DFT results

| formula | space group | method | calculated derivative of the energy gap with respect to ln V [eV] | pressure coefficient of the energy gap (dE_g/dp) [meV per GPa] | calculated dE_g^dir/d ln V [eV] |
|---|---|---|---|---|---|
| orthorhombic SiTe | Cmc21 | r2SCAN+rVV10 | -1.08 | 47.2 | -1.80 |